Calculated properties

- ordered LiBa₀.₅Sr₀.₅B₃S₆ (P1): PBE energy of mixing from LiBaB3S6 and LiSrB3S6 in the Cc structure 0.244 meV/atom